Within r2SCAN+D3(BJ)-ATM, Zr-site Hf (HfZr) (site 1 of 3) in monoclinic Zr₅NbC₅ (#12) (substituted fraction x = 1/15) (remark: doubtful: it includes the strain energy of another functional's geometry) is found to have a substitution energy of -0.04 eV.
Within HSE06+D3(BJ), Se-site Sb (SbSe) (site 2 of 2) in monoclinic Se₂S (#4) (substituted fraction x = 1/24) (remark: doubtful: it includes the strain energy of another functional's geometry) is found to have a substitution energy of 0.50 eV.
Within SOGGA, Hf-site Sc (ScHf) in tetragonal HfPt₂Ni (#123) (substituted fraction x = 1/8) (remark: doubtful: it includes the strain energy of another functional's geometry) is found to have a substitution energy of -0.18 eV.
In-site Pb (PbIn) in trigonal InAl₅As₃Sb₃ (#156) (substituted fraction x = 1/4) was studied in HSE (remark: doubtful: it includes the strain energy of another functional's geometry), where its substitution energy equals 1.60 eV.
Ir-site Ru (RuIr) in tetragonal SrIr₂Ge₂ (#139) (substituted fraction x = 1/10) was studied in r²SCAN, where its substitution energy equals 0.19 eV.
Ta-site Ti (TiTa) in rhombohedral TaNb₅C₃ (#146) (substituted fraction x = 1/4) was studied in r2SCAN+SOC (remark: doubtful: it includes the strain energy of another functional's geometry), where its substitution energy equals -0.07 eV.
In-site Cd (CdIn) in monoclinic InGa₃P₃Sb (#6) (substituted fraction x = 1/4) was studied in r²SCAN (remark: doubtful), where its substitution energy equals 0.71 eV.
Within rev-vdW-DF2, Si-site B (BSi) (site 3 of 4) in monoclinic SiO₂ (#14) (substituted fraction x = 1/16) (remark: doubtful: it includes the strain energy of another functional's geometry) is found to have a substitution energy of 4.14 eV.
Ge substituting for Si in Co2AlSi2 (P-3m1) (1 in 18) was studied in HSE, where its substitution energy equals 0.73 eV.
Al-site Sn (SnAl) (site 2 of 4) in monoclinic Mo₃Al₈ (#12) (substituted fraction x = 1/24) was studied in SevenNet-0 (machine-learned potential), where its substitution energy equals 0.73 eV.
Se substituting for As in Ga3PAsSb (P-4m2) (1 in 4) was studied in HSE (remark: doubtful: it includes the strain energy of another functional's geometry), where its substitution energy equals 0.69 eV.
Within GGA-PBEsol, Mg-site In (InMg) in cubic MgRhPdZn (#216) (substituted fraction x = 1/8) (remark: doubtful) is found to have a substitution energy of 0.10 eV.